First-principles data

At the r²SCAN+rVV10 level, the band of the skeletal bend at C bonded to Mo and O (mixed with the skeletal bend at Mo bonded to five C and O; skeletal bend at O bonded to C and Hf; the highest in wavenumber of 3 such; 2 modes per cell) at the reacting site after the step Mo(CO)6 → Mo(CO)5* + CO on hydroxylated m-HfO2(-111) with 2.3 terminal and 2.3 bridging OH groups per nm² (cell area 1.3 nm²) (remark: such values missed their lab check in r2SCAN+rVV10; the product may have lower forms) shows an intensity-weighted harmonic frequency ΣI_iω_i/ΣI_i of 548 cm-1 and a ν̃_harm with H replaced by ²H of 548 cm-1.

At the PBEsol on HSE06 geometries level, the point defect B_Si in beta-trisilicon tetranitride (charge 0, spin 1/2, about Cs symmetry, nucleus: Si with 4 N at 1.73 to 1.76 Å, 3.25 Å from the atom with the most spin, mean of 2 alike) shows a net unpaired spin inside the atomic Voronoi polyhedron of 0.002 electrons.

According to rev-vdW-DF2, CH3C(C)O adsorbed on the Rh (111) facet has a nearest surface Rh distance from adsorbate C of 1.95 Å, a nearest surface Rh distance from adsorbate O of 2.10 Å, a longest C–C bond in the adsorbed species of 1.50 Å, a C-H bond length of the adsorbed species of 1.10 Å and a C-O bond length of the adsorbed species of 1.31 Å.

According to r²SCAN+rVV10, the etch step (*Ge)2SiF2 + HF(g) + H2O(g) → (*Ge)SiF3 + *GeH + H2O(g) (HF breaking the Si-Ge back bond, with H2O as the proton's relay; once the site has reacted with 1 HF) on Si0.5Ge0.5(100)-(2×1) with its dimer atoms each bearing one H (site with one Si atom initially bonded to two F (1.60, 1.60 Å) and two Ge (2.37, 2.37 Å), 1.22 nm² surface cell) (remark: one random arrangement of the alloy; the saddle covers only a later part of the step) has a minimum possible magnitude of the TS imaginary frequency of 80 cm-1.

According to PBEsol ΔSCF on r²SCAN+rVV10 geometries, a Si atom (in SiH3; bonded to 3 H, and to Si of the surface) of reacted Si2H6 (split into ClH3Si (with Cl from the slab, with no bond to the surface) and SiH3 (on Si)) on dimerized Si(100) (2×1) with a monolayer of Cl, one on each dimer atom (adsorbed at a surface density of 0.85 × 10¹⁴ per cm²) (remark: not checked against measurements; other products may be lower) has a Si 2p3/2 BE shift (reference: Si attached to Si and 3 H in Si2H6 vapor) of -1.35 eV.

According to transition-state theory on rev-vdW-DF2//r²SCAN+rVV10, MoCl5 adsorbed on a full inhibitor layer of butylphosphonic acid (bound by BuPO3H2 + OH* → PC4H10O3* + H2O; 5.6 per nm²) on Cu2O(100) with 5.6 bridging OH per nm² (a model of copper's native oxide) (1.43 nm² cell) (remark: not checked against measurements; the adsorbed precursor is ionized, so this holds only at about one per cell; with estimated vibrations) has a k_B T² d ln k_des/dT for molecular desorption at 400 °C of 0.50 eV, a log10 of the rate coefficient for molecular desorption in s⁻¹ at 250 °C of 11.7 and a log10 of the rate coefficient for molecular desorption in s⁻¹ at 400 °C of 12.8.

At the r2SCAN level, S substituting for Al at the Σ5 (310)[001] symmetric tilt grain boundary in θ-CuAl2 (one solute atom per 0.91 nm²) (remark: not checked against measurements) shows a lowest segregation energy, referenced to a substitutional site in bulk CuAl2 (negative values favour segregation) of -1.02 eV.

At the transition-state theory on rev-vdW-DF2//r²SCAN+rVV10 level, the reaction Si2H6(g) + H* → SiH3* + SiH4(g) (exchange with a surface group; the molecule's Si atom gives one of its own H atoms to the leaving group, and takes the surface's) at a surface Si atom on H-covered Si(001)-(2×1) whose reaction site has one P atom directly underneath (2.36 nm² surface cell) (remark: not checked against measurements) shows a log10 of the rate constant in s⁻¹ from the adsorbed state at 800 °C of 4.6.

According to transition-state theory on r²SCAN+rVV10, the reaction O-[C3H9Si]* + MoOCl4 → O-MoCl4(O[C3H9Si])* at a full inhibitor layer of (dimethylamino)trimethylsilane (bound by SiMe3(NMe2) + H* → SiC3H9* + C2H7N; 2.8 per nm²) on amorphous SiO2 with 4.1 OH per nm² (1.45 nm² cell, gas at 10 Pa) (remark: not checked against measurements; one patch of a glass that a learned potential made; the slab has a lower form; with estimated vibrations) has an Arrhenius activation energy referenced to the adsorbed state at 400 °C of 1.80 eV, a log10(A / s⁻¹) for the reaction from the adsorbed state at 400 °C of 11.7, a log10 of the rate constant from the adsorbed state in s⁻¹ at 400 °C of -1.8, a log10 of the backward rate constant (s⁻¹) at 400 °C of 1.7 and a log10(r_fwd / s⁻¹) per site at 400 °C, reverse reaction neglected of -11.7.

At the r²SCAN + Boltzmann transport with a constant relaxation time level, CaPtAs (I41md) (at the r2SCAN equilibrium geometry) (remark: this method missed its lab check on Hall coefficients for a constant mean free path; a component's sign depends on the scattering that is assumed; so anisotropic that a polycrystal's value can lie far from the mean) shows an ordinary low-field Hall coefficient R_H for B ∥ a at 295 K (negative for electrons) of 5.24 ×10⁻¹⁰ m³/C, an ordinary Hall resistivity per unit field ρ_H/B at 295 K for weak B along c (negative for electron-like conduction) of -0.394 ×10⁻¹⁰ m³/C and an orientationally averaged weak-field ordinary Hall coefficient at 295 K of 3.36 ×10⁻¹⁰ m³/C.

At the DLPNO-CCSD(T)/CBS//B3LYP-D4 plus ωB97M-V/SMD solvation with no outer waters level, the reaction [WO2(OH)2(H2O)2] + C6H5NO2 ⇌ [WO2(C6H4NO2)(OH)(H2O)] + 2 H2O in aqueous solution (ligand, in any protonation state: picolinate) (remark: not checked against measurements, and ωB97M-V/SMD's mean absolute error on binding constants is 8.1 log units) shows a common logarithm of the reaction equilibrium constant at 25 °C of 7.8.

According to ωB97M(2)//PBE0-D3(BJ), the gas-phase reaction InF3 + NH3 → InF2(NH2) + HF (remark: not checked against measurements) has a ΔH_298K for the reaction of 24.3 kJ mol⁻¹.